Computed values

We ran LAK on r²SCAN+rVV10 geometries on 2H-WSe₂ (P63/mmc) substitutionally doped with osmium to 6.7×10²⁰ cm⁻³ (4.17% of the tungsten sites) (bulk, supercell with neutral dopants, fixed undoped r2SCAN+rVV10 lattice, Wyckoff site symmetry mm2, spin-orbit coupling omitted) (remark: not checked against measurements) and found that its center of the conduction-band Os d level relative to the valence band edge is 1.67 eV, its lowest energy of the osmium d level in the conduction band, referenced to the top of the valence band is 1.32 eV, its upper edge of the Os d level in the conduction band relative to the VBM is 2.32 eV, its electron filling of the osmium d level resonant with the conduction band is 0.0 % and its Os site-projected character of the CB-resonant Os d state is 31 %.